DFT-HSE06 run on oxygen-vacancy–sulfur complex near the amorphous SiO2/amorphous InGaZnO4 interface (model no. 2), 1.3 angstroms inside the InGaZnO4 (amorphous) from interface 2 (remark: one site in one model; a lower structure may be missing; includes a wider rearrangement of the stack; its depth differs with its charge; not checked against measurements) finished: sulfur binding energy (positive when bound, relative to the free atom) for a charge-conserving reaction at q = +2 = 2.55 eV
ωB97M-V//ωB97X-D3(BJ) run on I atom loss from gaseous SiI2 to form SiI (remark: not checked against measurements) finished: bond dissociation energy (BDE) at 0 K = 2.82 eV
HISS run on diamond (C), V(C), spin-polarized, total moment 3 μB at charge state -1 and 2 μB at charge state -2 finished: mass-weighted structural difference ΔQ = (Σ mi ΔR_i²)^½ between charge states -1 and -2 = 0.36 amu^½ Å, largest shift in atomic position between the relaxed -1 and -2 charge states = 0.03 Å
optB88-vdW//rev-vdW-DF2 run on O-covered TaSi2(10-12) surface with Si termination (atomic O adlayer), supercell area of 1.53 nm² (remark: not checked against measurements; the surface itself rearranges) finished: average formation energy per adsorbate at a coverage of 13.8 nm⁻², relative to gas-phase O2 = -3.94 eV, average formation energy per adsorbate at a coverage of 15.7 nm⁻², relative to gas-phase O2 = -3.89 eV
transition-state theory on r2SCAN+rVV10 run on β-Si3N4(0001) with mixed OH/NH termination (6.0 and 6.0 groups per nm², respectively), reaction O-H* + Hf(NMe2)4 → O-Hf(NMe2)3* + HNMe2 (Hf(NMe2)4 = tetrakis(dimethylamido)hafnium) at a full inhibitor layer of (dimethylamino)trimethylsilane (bound by SiMe3(NMe2) + H* → SiC3H9* + C2H7N; 2.0 per nm²), 1.50 nm² supercell, gas pressure 10 Pa (remark: not checked against measurements; from a constrained structure, not a true saddle; the slab has a lower form; with estimated vibrations) finished: Arrhenius activation energy referenced to the adsorbed state at 250 °C = 1.10 eV, log10 of the first-order pre-exponential factor for reaction of the adsorbed species in s⁻¹ at 250 °C = 12.4, log10 k_fwd (k_fwd in s⁻¹, adsorbed reactant) at 250 °C = 1.7, log10 of the reverse rate constant in s⁻¹ at 250 °C = 10.7, base-10 logarithm of the reactive sticking coefficient, 250 °C = -13.1
optB88-vdW//rev-vdW-DF2 run on dissociation of adsorbed CH3C(CH3)N into adsorbed CH3C(CH2)N and H on the Co/Si-terminated CoSi(100) surface (remark: not checked against measurements) finished: reaction energy relative to isolated adsorbed species, without coadsorbate interactions = 0.62 eV
r2SCAN on HSE06 geometries run on α-quartz SiO2, Sn(Si), charge -1, spin 1/2, about C1 symmetry, nucleus: O with 1 Si at 1.58 Å and 1 Sn at 1.98 Å, 1.98 Å from the atom with the most spin (remark: a lower, rearranged state exists) finished: oxygen-17 quadrupole coupling constant (QCC) = -4.38 MHz, ∫(ρ↑ − ρ↓) dV over the atom's Voronoi cell = 0.040 electrons
rev-vdW-DF2 run on AlClI(ads) → AlI(ads) + Cl(ads) on Al-terminated θ-phase CuAl2(001) (remark: this method missed its lab check) finished: transition-state energy relative to the adsorbed reactant = 0.35 eV
LDA on r2SCAN+rVV10 geometries run on a free-standing (112) film of 8 cation layers cut from tetragonal (P42/nmc) HfO2, indexed on a 3.6 × 3.6 × 5.2 Å cell, with 1 H2O taken up on each face per 36 Å² cell (remark: not checked against measurements; it may have no barrier to the lower form; sensitive to the arrangement of H; only metastable) finished: absolute electrostatic potential energy difference between the vacuum regions on either side of the slab = 0.19 eV
DFT (LDA) run on layered h-Al0.67Sc0.33N (constrained flat) doped with 2.08 cat.% Ca and with O on 2.08% of the anion sites, zero external stress, random alloy modelled by one Al31Sc16CaN47O SQS (remark: not checked against measurements) finished: a-axis lattice constant = 3.419 Å, c-axis lattice constant = 4.244 Å
rev-vdW-DF2 run on As in place of one Ni atom in the top plane of the ferromagnetic Ni(111) surface (remark: this method missed its lab check on pure metals) finished: E_f(As_Ni) vs. AsH3(g) − 3/2 H2(g) and FM solid Ni = -2.46 eV, segregation energy relative to the equivalent site 4.0 Å below the surface (negative if this site is favored) = -1.19 eV
r2SCAN+rVV10 run on NH2 adsorbed on GaN(0001), with NH2 on three in four of the top Ga atoms and NH3 on the rest, undissociated, 0.95 molecules/nm² (remark: the slab has an unscreened polarization field) finished: shortest H···N hydrogen-bond distance (surface N-H donor) = 2.19 Å, largest Δr(N–H) upon adsorption = -0.001 Å